Within RPBE on r²SCAN geometries, Mn migration by the vacancy mechanism in TiSi2 in Cmcm (on Ti's site, paired with a vacancy of Ti, axes a < c < b) is found to have a magnetic moment of Mn (at the transition state) of 1.58 μB.
Within RPBE on r²SCAN geometries, interstitial Mn diffusion in V2AlC (vanadium aluminium carbide) in P63/mmc is found to have a magnetic moment of Mn (at the transition state) of 2.21 μB.
Within PBEsol on r²SCAN geometries, interstitial Mn diffusion in NbC (columbium carbide) in Fm-3m is found to have a magnetic moment of Mn (in the lowest state) of 0 μB.